Calculated properties

DFT-r2SCAN run on BaHf2N4Sc (P4/nmm) finished: formation energy from the elements = -1.65 eV/atom